- SnSiGeSe₆ [C2]: PET-MAD-S 1.6+D3(BJ) (machine-learned potential) bulk modulus B 24 GPa
- NiAl₅ [P3̄m1]: MEAM (force field) bulk modulus B 91 GPa